Computed values

Q: What does ωB97M-V/SMD//B3LYP-D4 give for the breaking of the Zn-Se bond in a cluster model of ZnSe, Zn(OH)(H<sub>2</sub>O)<sub>2</sub>-SeH, on reaction with HBr in the aqueous phase (microsolvated by 3 additional H2O, c(preassociated etchant) = 1 mol/L, entering ligand first adds to the metal center) (remark: this method missed its lab check; the change with temperature is unreliable; the metal has fewer neighbors than in many solids, so may react far more easily than its film; the metal may hold too few waters; ωB97M-V's barriers on metals are below measured ones)?
A: The Gibbs energy of activation at 80 °C taken as the largest increase from the reactants or any preceding minimum is 47.7 kJ/mol and the lg(k/s⁻¹) per bond from Eyring theory at 80 °C and c(preassociated etchant) = 1 mol/L is 5.8.